{"compound": "the gas-phase reaction Zr(NiPr2)(OMe)3 → ZrH(OMe)3 + iPrN=CMe2", "method": "transition-state theory on CCSD(T)//PBE0-D3(BJ)", "remark": "not checked against measurements; the saddle lies below the separated products", "log10 of the high-pressure rate constant in s⁻¹ (200 °C)": -5.5, "log10 of the high-pressure rate constant in s⁻¹ (300 °C)": -2.3, "log10 of the high-pressure rate constant in s⁻¹ (400 °C)": -0.1}
{"compound": "gas-phase reaction SiH3I → SiH2 + HI", "method": "transition-state theory on CCSD(T)//PBE0-D3(BJ)", "remark": "not checked against measurements; the saddle lies below the separated products", "log10 of the high-pressure rate constant in s⁻¹ (200 °C)": -16.6, "log10 of the high-pressure rate constant in s⁻¹ (300 °C)": -11.1, "log10 of the high-pressure rate constant in s⁻¹ (400 °C)": -7.2}